Simulation summary

At the r²SCAN-D4//ωB97X-D3(BJ) level, the gas-phase dissociative electron attachment e⁻ + SnF2 → SnF⁻ + F (remark: not checked against measurements) shows a thermochemical threshold energy at 0 K of 4.03 eV.

According to ωB97M(2)//PBE0-D3(BJ), the gas-phase reaction W(PF3)3 → W(PF3)2 + PF3 (remark: this method missed its lab check) has a bond dissociation enthalpy at 298 K of 290.6 kJ/mol.

At the r²SCAN with semicore states level, a Zn atom (bonded to 4 O at 1.90 to 2.17 Å) in amorphous In-Ga-Zn-O (In:Ga:Zn = 1:3:2) (pristine, quenched model 7) (remark: such values missed their lab check; a learned potential made the glass) shows a quadrupole coupling C_Q of ⁶⁷Zn of -29.6 MHz.

According to ωB97M-V//ωB97X-D3(BJ), gaseous SnH2(NCMe) (name: (acetonitrile)dihydridotin) has a Sn 5p share of the orbital emptied by vertical ionization of 56 %, a Sn 5s share of the orbital emptied by vertical ionization of 22 %, a H 1s share of the orbital emptied by vertical ionization of 18 % and a root-mean-square radius of the orbital emptied by vertical ionization of 1.8 Å.

At the PBE0-D3(BJ)/SMD//B3LYP-D4 with no outer waters level, the aqueous conversion of [In(SO3)(H2O)5]⁺ (pentagonal bipyramidal, singlet, ligand bound by 2 O) to [In(SO3)(H2O)4]⁺ (octahedral, singlet, ligand bound by 2 O) (balanced by liquid water; ligand, in any protonation state: sulfite) (remark: not checked against measurements) shows a standard Gibbs energy change at 25 °C of -3.1 kJ/mol.

According to ωB97X-D3(BJ), the gas-phase reaction MoO2Br2 + Si(CH3)(OSiH3)3 → MoO2(CH3)Br + SiBr(OSiH3)3 (second reactant: a molecular model of a methyl; surface modeled: a low-k organosilicate) has a Mo-C distance (new bond in the first product) of 2.09 Å, a Mo-C Mayer bond order (new bond in the first product) of 1.07, a Hirshfeld charge on the Mo in the first product of 0.86 e, a Si-Br distance (new bond in the second product) of 2.22 Å, a Si-Br Mayer bond order (new bond in the second product) of 1.08 and a Hirshfeld charge on the Si at the reaction site in the second product of 0.55 e.

At the rev-vdW-DF2 level, an ordered monolayer of the carboxylic acid C11H5F17O2 (R-COOH → RCOO* + H*, R = 1H,1H,2H,2H-perfluorodecyl, H* on a surface anion) on bare Cu₂O(111) surface (1.61 × 10¹⁴ molecules/cm², 1 per cell) (remark: this kind of calculation missed its lab check; such changes were mostly too negative; a non-stoichiometric surface may be more stable; protons moved, so the layer isn't quite the equation's product; includes a rearrangement of the surface; the reference surface relaxed to a lower form) shows a change in work function on coating (the step in the vacuum level, with no band bending) of -0.28 eV.

According to r²SCAN+rVV10, polar orthorhombic Hf₀.₅Zr₀.₅O₂ (space group Pca2_1) with 12.5% of the cations replaced by Lu and 12.5% by Ta (fully relaxed, single Hf₁₂Zr₁₂Lu₄Ta₄O₆₄ SQS) has a volume per cation site of 33.54 Å³ and a mean polar displacement of the anions from their fluorite sites of 0.287 Å.